Simulation summary

[r²SCAN+rVV10] Si(110) slab with one H adsorbed on each Si atom of the top layer, reaction GeH4 → GeH3* + H* (opening one of the surface's Si-Si bonds), 1.25 nm² cell: Ge-Si distance at the transition state (a bond that the reaction forms) = 2.54 Å, H-Si distance at the transition state (a bond that the reaction forms) = 1.79 Å, Ge-H distance at the transition state (a bond that the reaction breaks) = 2.02 Å, Si-Si distance at the transition state (a bond that the reaction breaks) = 2.49 Å, lower bound on the transition state's imaginary frequency = 603 cm-1
[r²SCAN+rVV10] α-AlF₃(011̄2) decorated with a single added AlF₃ unit, added Al atom (originally bonded to 5 F) carrying 1 SCH3 (the surface has 1 F fewer), 1.92 nm² cell: Bader charge of the Al atom = 2.59 e, total Bader charge of the ligands = -0.71 e, outward displacement of the Al atom = 0.16 Å, length of the Al atom's shortest bond to the surface = 1.83 Å, number of the Al atom's remaining bonds to the surface = 3
[HSE06 on r²SCAN geometries] amorphous multicomponent oxide with In, Ga and Zn cations in a mole ratio of 1:3:6, O atom (bonded to 2 Ga and 1 Zn; 3.49 Å from the defect) at an O vacancy holding two H (charge +2; as one H on metal and a hydroxyl; the missing O was bonded to 1 In, 1 Ga and 1 Zn; nearest metals Ga at 2.1 Å, Zn at 2.5 Å, In at 2.7 Å, Zn at 3.3 Å and Ga at 3.5 Å) (remark: such values missed their lab check; a learned potential made the glass): quadrupole coupling C_Q of ¹⁷O = 5.62 MHz
[r²SCAN+rVV10] rearranged F-containing amorphous SiO₂ after replacement of 1.4 O/nm² with 2 F each, removal of one surface atom as SiF4(g), 1.45 nm² cell (remark: not checked against measurements; an upper bound; one patch of a glass that a learned potential made): removal energy (at the easiest site found, with any ligands taken from the surface) = 6.80 eV
[LC-ωPBE-D3(BJ)/SMD//B3LYP-D4 with no outer waters] the aqueous conversion of [Ti(H3SiO4)(OH)3(H2O)2] (distorted octahedral, singlet, ligand bound by 1 O, protonated at O ×3) to [Ti(H3SiO4)(OH)3(H2O)] (trigonal bipyramidal, singlet, ligand bound by 1 O, protonated at O ×3), balanced by liquid water; ligand, in any protonation state: silicate (remark: not checked against measurements): standard Gibbs energy change at 25 °C = -12.1 kJ/mol
[rev-vdW-DF2] MeSO3H adsorbed on bare Ru(0001), coverage 0.99 per nm², intact (remark: the same calculation in r2SCAN+rVV10 missed its lab check; at best metastable, as a reacted form is lower in r2SCAN+rVV10): adsorption energy (negative if bound) = -0.88 eV
[RPA@PBEsol//r²SCAN+rVV10] EtOH adsorbed on amorphous HfO2 with 6.7 OH per nm², coverage 0.84 per nm², intact (remark: not checked against measurements; one small patch, and a learned potential made the glass): adsorption energy (negative if bound) = -0.91 eV
[r²SCAN with semicore states] amorphous In-Ga-Zn oxide (In:Ga:Zn = 2:1:1), In atom (bonded to 6 O at 2.10 to 2.38 Å), defect-free, quenched sample 7 (remark: such values missed their lab check, which had only other elements; a learned potential made the glass): quadrupole coupling C_Q of ¹¹⁵In = -252 MHz